We ran r2SCAN ΔSCF on r2SCAN+rVV10 geometries on a Ga atom (in C2H6Ga; bonded to 2 C, and to C of the surface) of reacted GaMe3 (split into C2H6Ga (on C) and CH3 (on Si)) on bare 4H-SiC(11-20) (coverage 0.93 per nm²) (remark: its lab check passed, but had no case like this; its calibration, in a metal, may not carry over; other products may be lower) and found that its Ga 2p3/2 BE (vs. E_vac of the adsorbate-free surface, one-point calibration to experiment) is 1122.66 eV.